Simulation summary

## diamond cubic Si in Fd-3m, Pd on Si's site next to interstitial H, charge 0, C1 symmetry, atom: the defect's H, with 1 Pd and 1 Si as neighbours
r²SCAN results
on-site force constant (stiffest axis, with all other atoms held): 10.2 eV/Å²
on-site force constant (middle axis, with all other atoms held): 3.68 eV/Å²
on-site force constant (softest axis, with all other atoms held): 0.46 eV/Å²
harmonic zero-point energy with H less that with D: 54 meV